DFT results

Calculations on CaFe2Al3 [P4/mmm] (with the lattice vectors of CaRu2Al3) with r2SCAN meta-GGA yield a net magnetization of 0.76 μB/atom.

Calculations on ZnFeSb [P4/nmm] (with the lattice vectors of CuFeSb) with HSE06 hybrid DFT yield a net magnetization of 1.00 μB/atom.

With DFT (PBEsol), we obtain for FePt2Mn [C2/m] a net magnetization of 1.73 μB/atom.

Calculations on NiSnF6 [R-3] (at 10 GPa) with PBEsol+U yield a net magnetization of 0.25 μB/atom.

Calculations on NiCN2 [R-3m] (-4.5% biaxial strain in the (0001) plane, other dimensions held) with DFT-LDA yield a net magnetization of 0.00 μB/atom.

Calculations on D019 Fe3Ga [P63/mmc] (-0.8% uniaxial strain along [0001]) with HSE06 hybrid DFT yield a net magnetization of 2.18 μB/atom.

With vdW-DF-C09, we obtain for LiRuF6 [P312] (biaxially strained by +3% in the (11-20) plane, cell otherwise fixed) a net magnetization of 0.38 μB/atom.

Calculations on LuScTi4Co6 [I4/mmm] with LDA (VWN) yield a net magnetization of 0.00 μB/atom.

Calculations on Mn3Si [Fm-3m] (-2.4% uniaxial strain along [001]) with AM05+SOC (remark: doubtful) yield a net magnetization of 0.29 μB/atom.

With r2SCAN+rVV10, we obtain for L12 CrPd3 [Pm-3m] (+4.5% shear strain between [110] and [001]) (remark: not the ground state) a net magnetization of 0.79 μB/atom.

With HSE06 hybrid DFT, we obtain for Li2MnSnSe4 [I-4] (+1.5% isotropic strain within the (001) plane) a net magnetization of 0.00 μB/atom.

With DFT-LDA, we obtain for PtMnTe4 [P2/m] (remark: not the ground state) a net magnetization of 0.34 μB/atom.